## SiO₂ (silicon dioxide), PKA on the Si sublattice, α-quartz form, 0 K, 180-atom system, one knock-on event transferring 29.7 eV in the [-0.76 1 -0.24 0.7] direction to an atom with 4 bonded O neighbours, aimed 9° away from one, initial line of flight missing the O site 1.6 Å ahead by 0.2 Å
PBEsol on r²SCAN geometries results
remark: not checked against measurements
energy stored in the relaxed damage: 8.46 eV

## nitrogen-on-oxygen substitutional defect in amorphous indium-gallium-zinc oxide (In:Ga:Zn molar ratio of 1:1:2), O site, originally CN = 3 with r(O–Ga) = 1.79, 1.85 Å and r(O–Zn) = 1.94 Å, EC − EF = 0, w.r.t. ½N₂ and ½O₂
DD-PBE0 results
remark: a learned potential made the glass; not checked against measurements, and a related check on crystals missed; one site in one model
formation energy (charge +1): 5.76 eV
formation energy (charge -1): 3.15 eV

## (Mg, Zr)-codoped w-AlN with Mg on 8.33% and Zr on 8.33% of cation sites, film orientation (0001), +1% biaxial strain, Al₄₀Mg₄Zr₄N₄₈ simulation cell, one quasi-random structure
DFT-PBEsol results
remark: not checked against measurements
static permittivity perpendicular to c (at fixed strain): 9.30
static permittivity along c (at fixed strain): 12.41

## interstitial F at the coincidence interface of Al3Sc(111) with Ti-terminated TiN(111), one solute atom per 0.87 nm², matched at 1:4 surface cells, rotated by 0°, TiN strained by -3.4% and -3.4%
DFT-r2SCAN results
remark: not checked against measurements; an idealized interface, with no sites tried inside the TiN; the conductor would break within itself first
free-surface segregation energy from an interstitial site in bulk Al3Sc (negative if bound) (solute on the TiN fracture surface): -3.38 eV

## splitting of molecularly adsorbed B2 into 2 B adatoms on the Si-terminated IrSi(011) facet (axes ordered b < a < c)
RPBE//rev-vdW-DF2 results
remark: not checked against measurements
reaction energy (each species adsorbed separately): 0.82 eV

## zinc-blende SiGe (F-43m), Se on Si's site, an ordered alloy, net spin 1 μB at charge +1 and 0 μB at charge 0
DFT-r2SCAN results
remark: such values missed their lab check
relaxation energy (charge +1, from the geometry of charge 0): 0.02 eV
Huang Rhys factor (charge +1, from the geometry of charge 0): 0.84
effective phonon energy (charge +1, along the +1/0 configuration coordinate): 27 meV
relaxation energy (charge 0, from the geometry of charge +1): 0.02 eV
Huang Rhys factor (charge 0, from the geometry of charge +1): 0.83
effective phonon energy (charge 0, along the +1/0 configuration coordinate): 27 meV

## C54 TiSi2(001) / 4 atomic planes of W2N (fcc metal with ordered N in half of its octahedral holes)(001) / C54 TiSi2(001) junction, bottom to top, 7:8:7 surface-cell matching, strain up to 2.5%, close-packed rows rotated by 14° then 14° from one crystal to the next, a < b < c
DFT-PBEsol results
remark: the same calculation in r2SCAN missed its lab check; an idealized interface; a layer is distorted or partly rebuilt
work of adhesion (between the W2N and the upper TiSi2): 3.79 J/m²

## reaction Ru(Me-amd)(CO)2* → Ru(CO)2* + Me-amd* on Ru(10-11), Me-amd: N,N'-dimethylacetamidinate
harmonic transition-state theory on RPBE//rev-vdW-DF2 results
log10 of the forward rate constant in s⁻¹ (200 °C): 6.9
log10 of the forward rate constant in s⁻¹ (300 °C): 8.0
log10 of the forward rate constant in s⁻¹ (400 °C): 8.7
log10 of the backward rate constant in s⁻¹ (300 °C, per site at unit coverages): 5.5

## Cu_5 on monolayer h-BN, without surface reaction
DFT-PBEsol results
remark: the same calculation in r2SCAN+rVV10 missed its lab check; the flat form may be barely stable, or a saddle; the flat form isn't level
energy of the heaped or upright form less the flat-lying form: -0.29 eV

## gaseous AlH2(iBu), name: dihydrido(isobutyl)aluminium
ωB97M-V without VV10//ωB97X-D3(BJ) results
dipole moment: 1.02 D

## gaseous SiMe2(OMe), name: methoxodimethylsilicon
ωB97M-V//ωB97X-D3(BJ) results
root-mean-square radius of the extra electron's orbital in the relaxed anion: 1.9 Å

## transfer of the P(CH₃)₃ ligand from adsorbed Cu(P(CH₃)₃) to the Cu(111) surface, giving Cu* and P(CH₃)₃*
harmonic transition-state theory on rev-vdW-DF2 results
remark: this method missed its lab check on barriers
log10 of the forward rate constant in s⁻¹ (200 °C): 5.1
log10 of the forward rate constant in s⁻¹ (300 °C): 6.4
log10 of the forward rate constant in s⁻¹ (400 °C): 7.3
log10 of the backward rate constant in s⁻¹ (300 °C, per site at unit coverages): 8.1